PBEsol ΔSCF on r2SCAN+rVV10 geometries run on hydroxylated monoclinic HfO2(001) surface (7.6 bridging OH/nm²), C atom (bonded to 3 H and O) of intact adsorbed MeOH, coverage 0.95 per nm² (remark: not checked against measurements) finished: C 1s ΔBE vs. C bonded to 3 H and O in MeOH gas = -0.46 eV
vdW-DF2 run on W(NtBu)2(NMe2)2 adsorbed on bare Pd(111), coverage 0.61 per nm², intact (remark: may include a relaxation of the slab itself) finished: shortest interfacial N-Pd bond, adsorbate N to substrate Pd = 2.25 Å
harmonic transition-state theory on RPBE//rev-vdW-DF2 run on the reaction Rh(cod)(Cp)* → Rh(cyclo[CCH2CH2CHCHCH2CH2CH])(Cp)* + H* on Rh(211) precovered with 1.1 (Cp) per nm², 1.78 nm² cell, cod: 1,5-cyclooctadiene (remark: may be too fast, as any rise to the separated fragments isn't counted) finished: log10(sr) at 300 °C, with sr the reactive sticking coefficient without blocking by the layer = -25.4
r2SCAN run on zinc-blende gallium arsenide [F-43m, #216], oxygen–magnesium complex (O_As–Mg_Ga), charge -2, atom: O with 2 Ga at 1.92 Å and 1 Mg at 1.99 Å, part of the defect finished: QTAIM atomic charge of O in the ground state = -1.30 e
LDA on r2SCAN+rVV10 geometries run on wurtzite Al0.86B0.14N(0001) film sandwiched between N-terminated VN(111) electrodes under short-circuit conditions, 8 cation planes thick, ordered alloy with zigzag chains of the rarer cation, rock-salt VN strained to fit the film, single domain (remark: not checked against measurements; an electrode reconstructed; an interface reacted; sensitive to spin) finished: internal electric field along the film normal (positive along the polarization) = -1.1 MV/cm
r2SCAN+rVV10 run on stack of two identically oriented MoSi2N4 monolayers in the AbBcBbA BcCaCcB arrangement, under a vertical pressure of 8 GPa, sites lettered from the bottom, anions in capitals (remark: not checked against measurements) finished: perpendicular distance between facing atomic planes of neighbouring layers = 2.600 Å, potential step (top vacuum minus bottom vacuum) = 331.3 mV, interlayer shear frequency ωS in the rigid-layer model = 31.8 cm⁻¹, layer-breathing phonon frequency with the layers treated as rigid = 63.4 cm⁻¹, site-averaged interlayer electrostatic potential difference φ_upper − φ_lower = 322.8 mV, areal density of electrons transferred from the bottom to the top layer = -7.93 ×10¹² cm⁻²
DD-r2SCAN run on monoclinic IGZO [P2/m, #10], vacancy–hafnium complex (V_Ga–Hf_In), with its cations ordered, on the In site with 6 O neighbours at a mean 2.19 Å, net spin 1 μB at charge +1 and 2 μB at charge 0, in a metastable form at charge +1 (remark: may be a broken-symmetry spin state; one charge is never the lowest (negative U); the carrier changes its orbital on the way; such barriers missed their lab check, and real ones can be far lower) finished: Marcus activation energy for hole capture by the defect in charge state 0 = 0.00 eV
ωB97M-V//ωB97X-D3(BJ) run on the gas-phase dissociation GeCl3(hfac)⁺ → GeCl2(hfac) + Cl⁺, hfac: hexafluoroacetylacetonato (remark: not checked against measurements) finished: reaction energy for dissociation at 0 K = 6.12 eV
HSE06 ΔSCF on r2SCAN+rVV10 geometries run on SiO2(101) (α-cristobalite, single SiOH: 4.9 nm⁻²), F atom (bonded to Nb; accepting an H bond from O; one of 4 alike) of intact adsorbed NbF5, coverage 0.61 per nm² (remark: not checked against measurements) finished: F 1s core-electron binding-energy shift relative to molecular NbF5 in the gas phase, F bound to Nb, mean over 5 atoms = -1.50 eV
r2SCAN run on C-type yttrium oxide, nitrogen–calcium complex (N_O–Ca_Y), in its lowest form at each charge (remark: not checked against measurements) finished: V_rel (q = +1, EF = VBM) = 4.0 Å3, relaxation volume of the defect with charge +1, electron chemical potential at the CBM = 8.4 Å3
r2SCAN+rVV10//rev-vdW-DF2 run on reaction MoO2(acac)2* → MoO(acac)2* + O* on Mo(110) precovered with 9.1 NH per nm², 1.75 nm² cell, acac: acetylacetonate (remark: the same calculation in rev-vdW-DF2 missed its lab check on clean surfaces' barriers; the layer has a lower arrangement that the search missed; the barrier may be too high, as the path starts above the reactants' lowest state; the layer rearranges into a higher form than its reference, and a lower one may exist; it binds differently on the clean surface) finished: ΔΔE_TS (covered − clean, each vs. gas phase) = 3.34 eV
r2SCAN molecular dynamics run on (2×1)-reconstructed Si0.5Ge0.5(100) surface with one H bonded to each dimer atom and 3.3 HF per nm² added afterward, recoil ejection of SiHF from the surface, kick along the outward normal to the group SiHF as a whole, which has 2 Si-Ge bonds to the surface and whose Si lies 3.13 Å below the highest atom, 1.22 nm² cell at 0 K, one trajectory after a recoil of 5.479 eV finished: normal kinetic energy of SiHF at 11.8 fs = 4.59 eV, normal kinetic energy of SiHF at 23.8 fs = 3.13 eV, normal kinetic energy of SiHF at 40.3 fs = 1.61 eV, normal kinetic energy of SiHF at 65.8 fs = 0.57 eV, normal kinetic energy of SiHF at 106.3 fs = 0.32 eV, normal kinetic energy of SiHF at 154.28 fs = 0.21 eV
r2SCAN+rVV10 run on 4H-SiC(0001), with one H on each top Si atom, etch step (*C)3Si• + CHF3(g) → (*C)3SiF + CHF2(g) (the dangling bond taking F from CHF3), 0.98 nm² cell (remark: on the hexagonally stacked one of this polytype's two terraces) finished: product Si-F bond length (new bond) = 1.61 Å
LDA run on t-phase Hf0.5Zr0.5O2 (space group P42/nmc) with 12.5 cation% Y and 6.25 cation% W, stress-free, one quasi-random Hf13Zr13Y4W2O64 cell (remark: the same calculation in r2SCAN+rVV10 missed its lab check; the tetragonal cell is distorted, and is tetragonal only on average) finished: energy above the polar orthorhombic phase (Pca2_1) = -16.8 meV per formula unit
r2SCAN run on amorphous In-Ga oxide (In:Ga = 1:2), O atom (bonded to 2 Ga; 3.29 Å from the defect) at an O vacancy holding two H (charge 0; as two H on metals; the missing O was bonded to 2 In and 1 Ga; nearest metals Ga at 1.9 Å, Ga at 2.7 Å, In at 2.9 Å, Ga at 3.2 Å and In at 3.3 Å) (remark: not checked against measurements; a learned potential made the glass; with the core hole its sign may differ) finished: initial-state O 1s core-level binding energy shift relative to the O average in the defect-free film = -1.10 eV, O 1s BE shift (initial state only, same atom, defective minus pristine) = -0.13 eV
r2SCAN run on amorphous In-Ga-Zn oxide (In:Ga:Zn = 4:1:1), In atom (bonded to 6 O; 3.40 Å from the defect) at interstitial H (charge -1; as H on metal; nearest metals Ga at 1.6 Å, In at 2.0 Å, In at 3.1 Å, In at 3.3 Å and In at 3.4 Å) (remark: such values missed their lab check, which had only other elements; a learned potential made the glass; usually not the lowest form at this charge; includes a lasting rearrangement of the glass) finished: ¹¹⁵In C_Q = -338 MHz, electric-field-gradient (EFG) asymmetry η = 0.47
r2SCAN run on amorphous InGaZnO_x (In/Ga/Zn molar ratio 1/4/1), O atom (bonded to 1 In and 2 Ga; 2.58 Å from the defect) at interstitial H (charge -1; as a hydroxyl; nearest metals In at 2.4 Å, Ga at 2.5 Å, Ga at 2.7 Å, In at 2.8 Å and In at 2.8 Å) (remark: such values missed their lab check; a learned potential made the glass; metals trap two of the electrons, and in HSE06 such forms are almost never as stable as charge +1; includes a lasting rearrangement of the glass) finished: ¹⁷O C_Q = 5.53 MHz, electric-field-gradient (EFG) asymmetry η = 0.41
r2SCAN run on H_i in a-InGaSnZnO (In:Ga:Sn:Zn = 2:1:1:2), mean over samples, Fermi level at the conduction band minimum, against ½H2 (remark: a learned potential made the glass; the activation energy is too high, to judge by measurements on In-Ga-Zn oxides) finished: formation plus migration energy for long-range diffusion, from the lowest-energy site, charge state +1 = -0.06 eV
r2SCAN ΔSCF on r2SCAN+rVV10 geometries run on hexagonal La2O3 with a bare (0001) surface, F atom (in F4S; bonded to S, and to La of the surface; F-S 1.58 Å, F-surface La 3.00 Å) of reacted SF6 (split into F4S (on La) and 2 × F (on La)), coverage 0.83 per nm² (remark: not checked against measurements; other products may be lower) finished: initial-state contribution to the F 1s core-level shift relative to F bonded to S in gas-phase SF6 = 0.00 eV
HSE06 run on interstitial F in amorphous Ga-Zn-O with an Ga/Zn atomic ratio of 1/2, at a site where it rests at charge -1 as a fluoride ion, with F bonded to Zn at 2.05 Å, Zn at 2.05 Å, Zn at 2.09 Å, Zn at 2.44 Å, Fermi level at the conduction band minimum, against ½F2 (remark: a learned potential made the glass; not checked against measurements; one site in one model) finished: defect formation energy E^f[X^q] for q = -1 = -3.52 eV
r2SCAN+rVV10 run on hydroxylated anatase TiO2(001) with 4.7 terminal OH/nm², reaction OH* + EtOH → OEt* + H2O (surface group's replacement), 1.28 nm² cell (remark: not checked against measurements) finished: E_ads before reaction (negative = bound) = -0.85 eV, energy change on going from the separated reactants to the separated products = -0.25 eV, reaction energy from separated reactants to adsorbed products, before desorption = -0.64 eV, desorption energy E_des (gaseous product) = 0.39 eV
r2SCAN run on C on Si's site near the interface of Al2O3 on 4H-SiC(0001), 5.9 Å into the 4H-SiC from interface 1, the Si face, (0001), of 4H-SiC against Al2O3, at a site bonded to 4 C (remark: one site in one model; the same calculation in HSE06 missed its lab check) finished: U_eff = E(q+1) + E(q−1) − 2E(q) at q = 0 = 3.97 eV
r2SCAN+rVV10//rev-vdW-DF2 run on gaseous Ho(O2CtBu)3 in the saturated vapor over solid Ho(O2CtBu)3, chain structure, space group P63/m, an ordered model of a disordered crystal (remark: the same calculation in rev-vdW-DF2 missed its lab check on differences between like compounds; melting and decomposition are ignored; the volume may be wrong, to judge by measurements; a very soft mode may overstate the entropy and pressure) finished: molar fraction at a saturation vapour pressure of 1 Torr = 0.94
r2SCAN+rVV10 on rev-vdW-DF2 geometries run on clean nickel (111) surface, ordered monolayer of the thiol C12H26S (R-SH → RS* + ½ H2, R = dodecyl), 4.81 molecules per nm², 1 per cell (remark: this kind of calculation missed its lab check; such changes were mostly too negative) finished: coating-induced work function change = -1.42 eV
PBEsol on HSE06 geometries run on wurtzite GaN [P63mc], Cd on Ga's site next to Cd on Ga's site, charge -1, spin 1/2, about Cs symmetry, nucleus: N with 2 Ga at 1.89 Å and 2 Cd at 2.19 Å, with the most spin finished: a_iso(¹⁴N) = 11.7 MHz, ¹⁴N anisotropic hyperfine constant b (A∥ = a + 2b) = 17.8 MHz, CQ(¹⁴N) = 2.26 MHz, Voronoi spin population of the atom = 0.377 electrons
harmonic transition-state theory on RPBE//rev-vdW-DF2 run on the reaction Si2H6* → SiH3SiH2* + H* on Ni/Si-terminated NiSi(111) precovered with 1.7 CH2CHCH2 per nm², 1.16 nm² cell finished: base-10 logarithm of the per-site reverse rate constant in s⁻¹ at 300 °C and unit coverages = 1.7, log10(sr) at 300 °C, with sr the reactive sticking coefficient without blocking by the layer = -7.1
LAK on r2SCAN geometries run on amorphous InGaZnO_x (In/Ga/Zn molar ratio 10/1/1), O atom (bonded to 4 In; 2.46 Å from the defect) at an O vacancy (charge +2; the missing O was bonded to 3 In; nearest metals In at 1.8 Å, In at 2.4 Å, In at 2.5 Å, In at 3.2 Å and In at 3.3 Å) (remark: such values missed their lab check; a learned potential made the glass; the sign means little, as η is near 1) finished: ¹⁷O C_Q = 1.73 MHz
PBEsol with a finer k-mesh on r2SCAN+rVV10 geometries run on a shorted capacitor of wurtzite Al0.86Sc0.14N (0001) between Ta(111) electrodes, 8 cation planes thick, ordered alloy with zigzag chains of the rarer cation, bcc Ta strained to fit the film, abrupt single-domain model (remark: the same calculation in HSE06 missed its lab check; an electrode reconstructed) finished: φBn at the interface where P points from the electrode into the film = 1.38 eV, conduction-band offset from the electrode Fermi level (P toward the interface) = 1.29 eV, depth of the valence-band maximum below the electrode Fermi level (P away from the interface) = 1.87 eV, hole injection barrier at the electrode to which the polarization points = 1.96 eV
rev-vdW-DF2//r2SCAN+rVV10 run on bare In0.5Ga0.5As(110), etch step *In + *AsH2 + HF(g) → *In-F + AsH3(g) (HF turning AsH2 into AsH3, with its F going to In; once the site has reacted with 2 HF), 1.46 nm² cell (remark: not checked against measurements; a higher saddle may lie on the way; the alloy is an ordered stand-in; the barrier may be largely the molecule's release from another site; the saddle covers only a later part of the step; the saddle covers only part of the step) finished: activation energy of the reverse reaction starting from the adsorbed products = 0.69 eV
ωB97M-V//ωB97X-D3(BJ) run on gaseous Co(NH2)(cod), name: amido(1,5-cyclooctadiene)cobalt finished: energy change of the cation on relaxation from the neutral geometry = -0.74 eV
optB88-vdW//rev-vdW-DF2 run on CH3OH* → CH2OH* + H* step on ruthenium(10-15) carrying 2.4 preadsorbed N,N'-dimethylacetamidinate (Me-amd) ligands per nm², 1.69 nm² cell, Me-amd: N,N'-dimethylacetamidinate (remark: the same calculation in rev-vdW-DF2 missed its lab check on clean surfaces' barriers; any barrier to entering the layer is left out) finished: ETS relative to the gas-phase reactant = -0.03 eV
r2SCAN+rVV10 run on solid NiF2 [P42/mnm], etch reaction NiF2(s) + 2 HBr(g) → NiBr2(g) + 2 HF(g) finished: overall reaction energy per atom removed = 2.08 eV